With r²SCAN, we obtain for indium-site tin (SnIn) in InB3P2Sb2 (R3m) (1 in 4) a substitution energy of 1.00 eV.